First-principles data

BaFeN3 in Pmc21 | HSE | theoretical energy band gap: 1.09 eV